DFT results

[PBE0-D3(BJ)//ωB97X-D3(BJ)] gas-phase dissociative electron attachment e⁻ + SnMe(CF3) → SnMe⁻ + CF3 (remark: not checked against measurements): minimum energy thermochemically required for the reaction at 0 K = 1.39 eV
[r²SCAN-D4//ωB97X-D3(BJ)] IrCl₃⁺ + OH⁻ channel in the electron-impact ion-pair dissociation of gas-phase IrCl₃(OH) (remark: not checked against measurements; a ground state's spin is unsure): minimum energy thermochemically required for the reaction at 0 K = 10.40 eV
[B2GP-PLYP-D3(BJ)//ωB97X-D3(BJ)] reaction ZrCl₃(OCH₂CF₃)(g) + e⁻ → ZrCl₂(OCH₂CF₃)⁻(g) + Cl(g) (remark: not checked against measurements): minimum energy thermochemically required for the reaction at 0 K = 3.85 eV
[PBE0-D3(BJ)//ωB97X-D3(BJ)] the gas-phase dissociative electron attachment e⁻ + SO2F2 → SO2F + F⁻ (remark: not checked against measurements): minimum energy thermochemically required for the reaction at 0 K = 1.15 eV
[r²SCAN-D4//ωB97X-D3(BJ)] gas-phase dissociative electron attachment e⁻ + SiEtCl2 → SiEtCl⁻ + Cl (remark: not checked against measurements): minimum energy thermochemically required for the reaction at 0 K = 2.62 eV
[ωB97M-V//ωB97X-D3(BJ)] gas-phase dissociative electron attachment e⁻ + SiF3(OMe) → SiF2(OMe)⁻ + F (remark: not checked against measurements): minimum energy thermochemically required for the reaction at 0 K = 4.87 eV
[ωB97M-V//ωB97X-D3(BJ)] gas-phase dissociative electron attachment e⁻ + CH2=C=O → CH2C⁻ + O, parent molecule: ketene (remark: not checked against measurements): minimum energy thermochemically required for the reaction at 0 K = 6.85 eV
[CCSD(T)//ωB97X-D3(BJ)] gas-phase dissociative electron attachment e⁻ + SiMe2(OSiH3) → SiMe2⁻ + SiH3O (remark: not checked against measurements): minimum energy thermochemically required for the reaction at 0 K = 4.14 eV